DFT results

When a surface Ga atom (bonded to 3 O, and to O of the adsorbate; 1.5 Å below the adsorbate-free surface's top heavy atom) beside the adsorbed product of the step O-SnBr3* + H2O → O-SnBr2(OH)* + HBr (earlier: SnBr4 binds at O-H and loses Br as HBr) on amorphous InGaZnO4 with 6.9 OH per nm² (coverage 0.86 per nm²) is calculated with r2SCAN ΔSCF on r2SCAN+rVV10 geometries (remark: its lab check passed, but had no case like this; one small patch, and a learned potential made the glass; the surface is metastable, as it has a lower form; its calibration, in a metal, may not carry over; the product may have lower forms), the binding energy Eb of the gallium 2p3/2 level with respect to the vacuum level of the surface without adsorbates (calibrated to one measured line) is 1122.52 eV.